DFT results

HfO2:Ti (6.25 cat%) in the monoclinic P21/c phase, cell and ions relaxed to zero stress, single Hf30Ti2O64 SQS cell by r2SCAN -> average low-frequency dielectric constant at constant strain 18.9, smallest principal component of the clamped static dielectric tensor 15.2, second-largest principal static permittivity at constant strain 19.6, greatest principal value of the static relative permittivity tensor at zero strain change 21.9
perovskite phase of SrTiO3, (110) film clamped to the lattice of CaRuO3, space group Imm2, pseudocubic axes a ≤ b, single domain at 0 K and fixed strain by r2SCAN+rVV10 with PBEsol's Born charges and ε∞ (remark: this method missed its lab check; a very soft mode makes the permittivity uncertain normal to the film; functionals disagree over twofold along one direction; functionals disagree on whether it's polar; the cell is polar, so this may be a frozen ferroelectric's response; omits the quantum motion that keeps real SrTiO3 non-polar) -> orientationally averaged static dielectric constant 590, static εr perpendicular to the film surface 1220, static relative permittivity along the a axis 830, static permittivity εb 840, total (ionic + electronic) dielectric constant in the c direction 112
tetragonal P42/nmc Hf0.5Zr0.5O2 with Ce substituting 6.25% of the cations, film constrained in plane to the (111) net of the polar phase, biaxially strained by +1%, own lowest-energy orientation, alloy modeled by one Hf15Zr15Ce2O64 SQS by PBEsol (remark: the same calculation in r2SCAN+rVV10 missed its lab check; functionals disagree widely) -> average low-frequency dielectric constant at constant strain 82.1, strain-clamped static relative permittivity normal to the film, c axis at about 55° to the normal 44.9, smallest principal component of the clamped static dielectric tensor 20.1, second-largest principal static permittivity at constant strain 62.9, greatest principal value of the static relative permittivity tensor at zero strain change 163.4
Ba-doped tetragonal (P42/nmc) ZrO2 with Ba on 6.25% of cation sites and compensating vacancies on 3.12% of O sites, film constrained in plane to the (111) net of the polar phase, biaxially strained by 0%, own lowest-energy orientation, alloy modeled by one Zr30Ba2O62 SQS by LDA (remark: the same calculation in r2SCAN+rVV10 missed its lab check; the tetragonal cell is distorted, and is tetragonal only on average) -> average low-frequency dielectric constant at constant strain 34.2, strain-clamped static relative permittivity normal to the film, c axis at about 55° to the normal 28.5, smallest principal component of the clamped static dielectric tensor 25.3, second-largest principal static permittivity at constant strain 31.2, greatest principal value of the static relative permittivity tensor at zero strain change 46.0
polar orthorhombic (Pca21) Hf0.5Zr0.5O2 with Sr on 3.12% of the cation sites and compensating vacancies on 1.56% of the O sites, stress-free, one quasi-random Zr16Hf15SrO63 cell by r2SCAN -> average low-frequency dielectric constant at constant strain 23.9, clamped static relative permittivity along a (long axis) 20.8, static dielectric constant along b at fixed strain 25.3, low-frequency dielectric constant along [001], the polar axis, at constant strain 25.6
t-phase HfO2 (space group P42/nmc) with 6.25 cation% Ba and 6.25 cation% Mo, cell and ions relaxed to zero stress, single Hf28Ba2Mo2O64 SQS cell by r2SCAN+rVV10 (remark: this method missed its lab check; the tetragonal cell is distorted, and is tetragonal only on average) -> average low-frequency dielectric constant at constant strain 33.7, smallest principal component of the clamped static dielectric tensor 23.1, second-largest principal static permittivity at constant strain 35.5, greatest principal value of the static relative permittivity tensor at zero strain change 42.6
tetragonal (P42/nmc) Hf0.5Zr0.5O2 with Sc on 12.5% of the cation sites and compensating vacancies on 3.12% of the O sites, clamped to the polar phase's (111) plane at 0% biaxial strain, in its own lowest orientation, one quasi-random Hf14Zr14Sc4O62 cell by PBEsol (remark: the same calculation in r2SCAN+rVV10 missed its lab check) -> average low-frequency dielectric constant at constant strain 49.8, strain-clamped static relative permittivity normal to the film, c axis at about 55° to the normal 38.8, smallest principal component of the clamped static dielectric tensor 21.4, second-largest principal static permittivity at constant strain 51.9, greatest principal value of the static relative permittivity tensor at zero strain change 76.1
Er-substituted rutile TiO2 (16-f.u. supercell, 2 Er_Ti, 1 oxygen vacancy), most stable of the configurations considered, sp. gr. P1, a ≤ b (ideal rutile axes), single domain at 0 K, cell fixed at its stress-free shape and volume by r2SCAN+rVV10 with PBEsol's Born charges and ε∞ (remark: this method missed its lab check; the rutile cell can't hold a distortion that may lower it; the cell is polar, so this may be a frozen ferroelectric's response; undoped rutile TiO2 comes out much too soft) -> orientationally averaged static dielectric constant 91.3, static relative permittivity along the a axis 66.6, static permittivity εb 66.7, total (ionic + electronic) dielectric constant in the c direction 141